{"compound": "Co₄Ag₃SrO₁₂", "space_group": "Im-3, #204", "method": "r²SCAN+U", "mean Bader charge (Ag) [e]": 1.25, "mean Bader charge (Sr) [e]": 1.61, "mean Bader charge (Co) [e]": 1.61, "mean Bader charge (O) [e]": -0.98}
{"compound": "MgInGa", "space_group": "P-62m", "method": "r2SCAN meta-GGA", "mean Bader charge (Mg) [e]": 1.50, "mean Bader charge (In) [e]": -0.15, "mean Bader charge (Ga) [e]": -1.35}
{"compound": "TiFr₂F₆", "space_group": "P-3m1, #164", "method": "r²SCAN+U", "mean Bader charge (Fr) [e]": 0.96, "mean Bader charge (Ti) [e]": 2.57, "mean Bader charge (F) [e]": -0.75}
{"compound": "CsHoSe₂O₈", "space_group": "P-3, #147", "method": "r2SCAN meta-GGA", "mean Bader charge (Cs) [e]": 0.92, "mean Bader charge (Ho) [e]": 2.33, "mean Bader charge (Se) [e]": 3.03, "mean Bader charge (O) [e]": -1.16}
{"compound": "Co₅VTi₄", "space_group": "P4/mmm, #123", "method": "r2SCAN meta-GGA", "mean Bader charge (Ti) [e]": 1.32, "mean Bader charge (V) [e]": 0.87, "mean Bader charge (Co) [e]": -1.23}
{"compound": "In₅Fe₂Sc₄", "space_group": "P2/m, #10", "method": "r2SCAN meta-GGA", "mean Bader charge (Sc) [e]": 1.41, "mean Bader charge (Fe) [e]": -1.14, "mean Bader charge (In) [e]": -0.67}
{"compound": "IrTl₂Na₂O₆", "space_group": "C2/m, #12", "method": "r2SCAN meta-GGA", "mean Bader charge (Na) [e]": 0.89, "mean Bader charge (Tl) [e]": 1.37, "mean Bader charge (Ir) [e]": 1.90, "mean Bader charge (O) [e]": -1.07}
{"compound": "Pd₇MnSb₂", "space_group": "I4/mmm, #139", "method": "r2SCAN meta-GGA", "mean Bader charge (Mn) [e]": 0.97, "mean Bader charge (Pd) [e]": -0.31, "mean Bader charge (Sb) [e]": 0.61}
{"compound": "ZnAg₃K₃F₈", "space_group": "R-3m, #166", "method": "r2SCAN meta-GGA", "mean Bader charge (K) [e]": 0.88, "mean Bader charge (Ag) [e]": 0.75, "mean Bader charge (Zn) [e]": 1.49, "mean Bader charge (F) [e]": -0.80}
{"compound": "Bi₃Y₄Sb", "space_group": "P2/c, #13", "method": "r²SCAN+rVV10", "mean Bader charge (Y) [e]": 1.71, "mean Bader charge (Bi) [e]": -1.69, "mean Bader charge (Sb) [e]": -1.79}
{"compound": "C7H5CaNO5", "space_group": "P21/c", "method": "r²SCAN+rVV10", "mean Bader charge (Ca) [e]": 1.67, "mean Bader charge (C) [e]": 0.66, "mean Bader charge (O) [e]": -1.29, "mean Bader charge (N) [e]": -1.32, "mean Bader charge (H) [e]": 0.30}
{"compound": "ZnPd₄Sr₂As₃", "space_group": "P-4m2, #115", "method": "r2SCAN meta-GGA", "mean Bader charge (Sr) [e]": 1.42, "mean Bader charge (Pd) [e]": -0.47, "mean Bader charge (Zn) [e]": 0.32, "mean Bader charge (As) [e]": -0.42}